DFT results

Task: estimate the DFT (LDA) result for an anatase TiO2 supercell of 16 formula units with 3 P and 1 Li substituting for Ti (lowest arrangement found, stress-free, space group P1, the ideal anatase cell's axes a ≤ b, single domain at 0 K and fixed strain) (remark: the same calculation in r2SCAN+rVV10 missed its lab check).
Answer: effective dielectric constant along the a axis over a ±1 MV/cm field range 28.4, field-induced polarization along a at 1 MV/cm (stiffer sense) 2.41 μC cm⁻², volumetric energy density on charging to 1 MV cm⁻¹ in the dielectrically stiffer sense along a 1.19 J/cm³, induced polarization P_ind (1 MV/cm, E ∥ a, softer sense) 2.44 μC cm⁻² and ESD at 1 MV/cm along a (softer bias polarity) 1.22 J/cm³

Task: estimate the DFT (LDA) result for an anatase TiO2 supercell of 16 formula units with 1 In and 1 Ta substituting for Ti (lowest arrangement found, stress-free, space group Pmm2, the ideal anatase cell's axes a ≤ b, single domain at 0 K and fixed strain) (remark: the same calculation in r2SCAN+rVV10 missed its lab check; functionals disagree on whether it's polar).
Answer: dielectric constant along b between fields of ±1 MV/cm 56.2, b-axis polarization induced by an electric field of 1 MV/cm 4.89 μC cm⁻² and stored energy density U under an electric field of 1 MV/cm along b 2.42 J/cm³